First-principles data

orthorhombic CdSn₂ZnO₄ [#25], pressure: 6 GPa / r2SCAN+D3(BJ) / lattice constant a: 5.364 Å / lattice constant b: 5.429 Å / lattice constant c: 3.985 Å / density: 6.856 g/cm³ / mean distance to the nearest neighbour: 2.060 Å / shortest distance from Sn to its first shell of neighbours: 2.150 Å
Bi2SSeTe, sheet / LDA (remark: doubtful) / ionization energy: 6.36 eV
tetragonal SrSbP [#129], +1.6% equibiaxial strain in (001) / r2SCAN / strain normal to the (001) plane: -0.287 %
cassiterite (tin dioxide), -1% equibiaxial strain in (001) / PBE / lattice constant a: 4.784 Å / lattice constant c: 3.265 Å / density: 6.697 g/cm³ / mean distance to the nearest neighbour: 2.074 Å / shortest distance from Sn to its first shell of neighbours: 2.074 Å / longest distance from Sn to its first shell of neighbours: 2.093 Å; vs measured: unstrained SnO2 (cassiterite, P42/mnm): density = 6.9 g/cm³ (average for mineral); unstrained SnO2 (tetragonal, P42/mnm): a = 4.737, c = 3.185 Å
SnGe3Si2N8 [Pm], +1% biaxial strain in the (001) plane / MACE-MPA-0 (machine-learned potential) / volume: 12.7 Å³ per atom
monoclinic Ta₃NbN₄O₄ [#8], +3% equibiaxial strain in (001) / vdW-DF-C09 / theoretical band gap: 1.94 eV
Si6Ge3CSn2 [Cm] / PBEsol / density of states within about 0.4 eV of the Fermi level: 0.129 states/eV per atom
trigonal In₂AlGaN₄ [#156], under uniaxial strain of +1.6% in the [112̄0] direction / PBE / electron effective mass: 0.10 electron masses